Calculated properties

* tetragonal SrRhPdGa$_2$ [P4/nmm]: r²SCAN distance between the nearest rhodium and gallium atoms 2.50 Å, distance between the nearest palladium and gallium atoms 2.55 Å, distance between the nearest strontium and palladium atoms 3.32 Å
* rhombohedral Y$_8$CAs$_3$S$_3$ [R$\bar{3}$m]: r²SCAN distance between the nearest yttrium and carbon atoms 2.57 Å, distance between the nearest yttrium and sulfur atoms 2.80 Å, distance between the nearest yttrium and arsenic atoms 2.81 Å
* orthorhombic Ca$_2$Pd$_4$Ga$_3$ [Cmce]: r²SCAN distance between the nearest palladium and gallium atoms 2.54 Å, distance between the nearest calcium and palladium atoms 2.98 Å
* triclinic C$_{13}$H$_{15}$NO$_5$ [P$\bar{1}$]: r²SCAN+rVV10 distance between the nearest hydrogen and nitrogen atoms 1.04 Å, distance between the nearest carbon and hydrogen atoms 1.08 Å, distance between the nearest carbon and oxygen atoms 1.22 Å, shortest C–C bond length 1.36 Å
* rhombohedral FrPt$_2$Se$_3$ [R$\bar{3}$m]: r²SCAN+rVV10 distance between the nearest platinum and selenium atoms 2.45 Å, distance between the nearest francium and platinum atoms 3.60 Å
* monoclinic PbGdF$_5$ [C2/c]: r²SCAN distance between the nearest gadolinium and fluorine atoms 2.28 Å, distance between the nearest lead and fluorine atoms 2.53 Å
* triclinic SbKr$_3$F$_{11}$ [P$\bar{1}$]: r²SCAN+rVV10 distance between the nearest krypton and fluorine atoms 1.81 Å, distance between the nearest antimony and fluorine atoms 1.89 Å
* Na5EuTaP4 [Cc]: r²SCAN distance between the nearest tantalum and phosphorus atoms 2.37 Å, distance between the nearest sodium and phosphorus atoms 2.85 Å, distance between the nearest europium and phosphorus atoms 2.95 Å
* orthorhombic ScZr$_3$ [Pmm2]: r²SCAN distance between the nearest scandium and zirconium atoms 3.17 Å, shortest Zr–Zr bond length 3.17 Å
* tetragonal Sr$_2$AgBi [P4/mmm]: r²SCAN+rVV10 distance between the nearest strontium and silver atoms 3.46 Å, distance between the nearest strontium and bismuth atoms 3.46 Å
* La4BiSbN [Cmcm]: r²SCAN+rVV10 distance between the nearest lanthanum and nitrogen atoms 2.36 Å, distance between the nearest lanthanum and antimony atoms 3.28 Å, distance between the nearest lanthanum and bismuth atoms 3.42 Å
* La3Cu2Ge3 [Cmcm]: r²SCAN distance between the nearest copper and germanium atoms 2.47 Å, distance between the nearest lanthanum and germanium atoms 3.05 Å
* rhombohedral Zr$_2$IrAl$_3$ [R$\bar{3}$m]: r²SCAN distance between the nearest iridium and aluminum atoms 2.61 Å, distance between the nearest zirconium and aluminum atoms 3.01 Å
* monoclinic Mg$_8$RhZn$_2$ [C2/m]: r²SCAN distance between the nearest magnesium and rhodium atoms 2.66 Å, distance between the nearest magnesium and zinc atoms 2.76 Å
* rhombohedral CuIn$_2$SbO$_6$ [R3]: r²SCAN distance between the nearest antimony and oxygen atoms 1.97 Å, distance between the nearest copper and oxygen atoms 2.01 Å, distance between the nearest indium and oxygen atoms 2.14 Å
* triclinic Li$_4$IrO$_5$ [P$\bar{1}$]: r²SCAN distance between the nearest iridium and oxygen atoms 1.87 Å, distance between the nearest lithium and oxygen atoms 2.03 Å